Calculated properties

Crystal  Symmetry  Case  Method  Average electron effective mass [m₀]
SrYAgSe₃  Cmcm, No. 63  under biaxial strain of +1.5% in the (100) plane  r2SCAN  0.68